Computed values

compound; theory; surface grafting energy [eV per site]; ionization potential [eV]; EA [eV]
⅔ H + ⅓ I on Si(111) at +1% strain; LDA; -0.277; 5.06; 4.65